Within r²SCAN, ScNi₆AsP₃ (P6̄m2) (+2.4% uniaxial strain along [0001], other dimensions held) is found to have a density of states within about 0.4 eV of the Fermi energy of 0.531 states/eV per atom.